Calculated properties

Compound  Symmetry  Case  Method  Remark  Result
ZrO<sub>2</sub>:Ca,Nb (6.25 and 12.5 cat%, respectively) in the monoclinic P21/c phase  -  σ = 0, single SQS configuration, Zr<sub>26</sub>Nb<sub>4</sub>Ca<sub>2</sub>O<sub>64</sub>  r2SCAN  not checked against measurements  mean optical dielectric constant 4.95
iridium  Fm-3m  interstitial C paired with Mn substituting for Ir, 108-site supercell, pair separation 3.37 Å, 3 common host neighbors, C coordinated by 6 Ir  r2SCAN  -  Mn magnetic moment 3.63 Bohr magnetons; C magnetic moment 0.00 Bohr magnetons
gas-phase dissociation MgCp(SiH3) → Mg(SiH3) + Cp  -  -  ωB97M-V//ωB97X-D3(BJ)  not checked against measurements  bond strength (BDE, 0 K) 3.67 eV
elementary step CC(O)CHC(CF<sub>2</sub>)O* → CC(O)CHC(CF)O* + F* on the Al/Cu-terminated η2-CuAl(001) surface, with cell axes ordered b < c < a  -  -  rev-vdW-DF2  the surface itself rearranges  length of the breaking C-F bond in the transition state 1.82 Å; modulus of the imaginary harmonic frequency of the transition structure on a rigid slab 198 cm^-1; q<sub>Bader</sub>(ads) at the TS -3.80 e; ZPE(TS) − ZPE(reactant state) -0.05 eV
Al<sub>7</sub>BN<sub>8</sub>  Cm  substitutional niobium impurity at the boron site, alloy with ordered site occupancies  HSE06  -  most positive stable charge state 2 e
reaction SiH3CH3* → CH3* + SiH3* on Co/Si-terminated CoSi(100) precovered with 6.8 CH3 per nm²  -  lateral cell area: 1.17 nm²  RPBE//rev-vdW-DF2  the layer rearranges into a higher form than its reference, and a lower one may exist; the clean surface was searched harder than the layer; the clean surface's value is doubtful  transition-state energy relative to that on the clean surface, both referenced to the gas phase 1.79 eV
gas-phase reaction TaCl<sub>5</sub> + CH<sub>3</sub>SH → Ta(CH<sub>3</sub>S)Cl<sub>4</sub> + HCl  -  -  transition-state theory with Eckart tunneling on ωB97M-V//ωB97X-D3(BJ)  this method missed its lab check on rates  base-10 logarithm of the high-pressure-limit probability of reaction per collision at 100 °C -8.6; base-10 logarithm of the high-pressure-limit probability of reaction per collision at 200 °C -7.8; base-10 logarithm of the high-pressure-limit probability of reaction per collision at 300 °C -7.3; base-10 logarithm of the high-pressure-limit probability of reaction per collision at 400 °C -6.9
a rearranged form of bare monoclinic ZrO2(001), after adsorbing 5.6 HF per nm²  -  1.07 nm² cell  r2SCAN+rVV10  a rebuilt layer, which a real surface needn't reach; from a provisional projection  mean ICOHP of the intact Zr–O back bonds before modification, for surface Zr bonded to 1 F of the added atoms -4.90 eV; post-modification mean ICOHP of surviving back bonds to O at surface Zr bonded to 1 added F -4.43 eV
zinc blende ZnS  F-43m  complex of a vacant sulfur site and a substitutional sodium impurity at the zinc site, global-minimum configuration found for each charge state  DD-r2SCAN  not checked against measurements  relaxation volume ΔV<sub>rel</sub> of the +1 charge state, Fermi energy at the valence band edge 18.4 Å^3; relaxation volume in charge state +1 with the Fermi level at the conduction band minimum 28.2 Å^3; ∂E^f/∂ε<sub>biax</sub>, (001) plane, tensile ε > 0, q = +1, E<sub>F</sub> = VBM -73 meV/%; strain sensitivity of the defect formation energy under [110] uniaxial tensile stress, signed minimum over orientations (q = +1, Fermi level at VBM) -45 meV/%; upper limit over orientations of the formation energy vs. tensile strain slope, uniaxial stress along [110], charge +1, Fermi energy at the valence band edge -30 meV/%
wurtzite gallium nitride  -  complex of a substitutional manganese impurity at the gallium site and a substitutional lithium impurity at the gallium site, charge 0, Cs symmetry, local vibrational mode: the 6th highest of 7, mostly of atoms other than the defect's Li, in a phonon gap  r2SCAN  its lab check passed, but had no case like this  harmonic wavenumber shift Δν for ¹⁵N-for-¹⁴N substitution at one nitrogen atom 2.21 Å from the defect's lithium -8.5 cm^-1
polar o-HfO<sub>2</sub> co-doped on the cation sublattice with Si (6.25%) and Ti (6.25%)  -  fully relaxed, one Hf<sub>28</sub>Si<sub>2</sub>Ti<sub>2</sub>O<sub>64</sub> SQS, uniform shift-across (SA) switching path through Pbcm, O passing through the cation planes  HSE06 on r2SCAN+rVV10 geometries  the polar phase is strongly distorted  calculated electronic band gap (at the transition state) 4.8 eV
w-ZnO with 2.08% Ge and 2.08% compensating vacancies on the cation sublattice  -  zero pressure, single Zn<sub>46</sub>GeO<sub>48</sub> SQS realization, uniform (no nucleation or domain walls) switching through the layered hexagonal structure  r2SCAN  not checked against measurements  transition-state energy for polarization switching, relative to the initial polar state 103.5 meV per formula unit; energy difference between the reversed and initial states at fixed dopant positions 0.0 meV per formula unit; P<sub>s</sub> along c (ΔP/2) 84.5 μC/cm2
platinum  Fm-3m  open step edge parallel to [11-2] between (111) terraces, no reconstruction, monolayer-high, from the (243) vicinal surface with 8.3 Å wide terraces  r2SCAN+rVV10 on rescaled PBEsol geometries  this method missed its lab check  step formation energy E<sub>step</sub> per unit cell along the step 757 meV; step formation energy β per unit length 157.0 meV/Å
the gas-phase dissociative ionization e⁻ + Ni(dmae)2 → Ni(dmae)⁺ + dmae + 2 e⁻  -  dmae: 2-dimethylaminoethoxo  B2GP-PLYP-D3(BJ)//ωB97X-D3(BJ)  not checked against measurements  thermodynamic threshold energy at 0 K 11.19 eV
α-cristobalite SiO2(101) with 4.9 single silanols per nm²  -  band of the Si-O stretch of OH bonded to Hf and Si (mixed with the torsion of OH bonded to Si; 2 modes per cell) at the reacting site before the step Hf-O-H* + ZnEt2 → Hf-O-ZnEt* + C2H6 (earlier: HfCl4 binds at O-H and loses Cl as HCl, then H2O replaces the grafted group's Cl with OH, releasing HCl (three times)), 1.6 nm² cell  r2SCAN+rVV10  such values missed their lab check in r2SCAN+rVV10  intensity-weighted ⟨ν̃_harm⟩ 843 cm^-1; harmonic frequency with H replaced by D 734 cm^-1
oxygen vacancy (V_O) close to the interface between amorphous La<sub>2</sub>O<sub>3</sub> and amorphous SiO<sub>2</sub>  -  6.0 Å deep in the a-SiO<sub>2</sub> layer measured from interface 1, bonded to 2 Si  HSE06  one site in one model; shallow levels aren't counted  stable charge state at the VBM of amorphous La<sub>2</sub>O<sub>3</sub> 2 e; stable charge state at the CBM of amorphous La<sub>2</sub>O<sub>3</sub> 0.00 e